DFT results

Crystal & System & Method & Remark & Common logarithm of the rate constant of the back reaction in s⁻¹ per site, at 300 °C and unit coverages \\
\hline
the reaction Ru(CH2CHCHCH2)(PhEt)* + O* → Ru(PhEt)* + CH2CHCHCH2O* on Ru(10-15) & PhEt: ethylbenzene & harmonic transition-state theory on RPBE//rev-vdW-DF2 & an adsorbate's ring lies on the surface, and has nearly left its metal; only an estimate, as no saddle converged & -2.7 \\
reaction Rh(CH2CHCHCH)(Cp)* → Rh(Cp)* + CH2CHCHCH* on Rh(100) & - & harmonic transition-state theory on rev-vdW-DF2 & this method missed its lab check on barriers; the barrier may be too low, as DFT didn't follow the whole path & 3.9 \\